Compound, Symmetry, System, Theory, Remark, net magnetization [μB per atom]
ordered MnSn₀.₅Si₀.₅, P-6m2, -, PBE, -, 0.92
Ni₂CoMn, Pmmm, -3% uniaxial strain along [001], WC, -, 0.00
Gd3Ni4Si4, Immm, -, PBE+U, -, 1.98
CsCl-type MnNi, -, on the lattice of NiZn, PBEsol, -, 2.13
MnAuSb, I-4m2, -, SCAN, -, 0.00
NiCo₃Fe₄, P4/mmm, +3.38% shear strain between [100] and [001], LDA, -, 2.06
MgP₂TiTe₆, C2, -, rev-vdW-DF2, not the ground state, 0.05
Mn₃Sr₂BaO₉, P6₃/mmc, -, r2SCAN, -, 0.00
HfNiO₃, R3c, on the lattice of NiTiO3, mBJ, -, 0.00
Cu₅Co₉, P3m1, -1.6% biaxial strain in the (0001) plane, PBEsol, -, 1.00
Ga₂Co₂Cs₂O₇, C2/m, -, r2SCAN, -, 0.00
AuNiMn₂Sb₂, R3m, at 6 GPa, LDA, -, 1.44